First-principles data

[LAK on r2SCAN geometries] a-InGaZnO4 (low density, 5.24 g/cc), O atom (bonded to 2 In and 2 Zn; 2.87 Å from the defect) at an O vacancy holding one H (charge +1; as H on metal; the missing O was bonded to 2 In and 1 Zn; nearest metals In at 2.0 Å, In at 2.1 Å, Zn at 2.2 Å, Zn at 3.1 Å and Ga at 3.2 Å) (remark: such values missed their lab check; a learned potential made the glass): ¹⁷O quadrupole coupling constant (C_Q) = -1.74 MHz